Calculated properties

Crystal & Symmetry & Functional & Remark & Mixing enthalpy with respect to Cmm2 TaNbW$_{2}$O$_{8}$ and Cmm2 TaNbW$_{2}$S$_{8}$ [meV per atom] \\
\hline
W$_{2}$NbTaS$_{2}$O$_{6}$ & Cm, monoclinic & DFT-r2SCAN & doubtful: the cell and its end members may not have kept one structure & 149.0 \\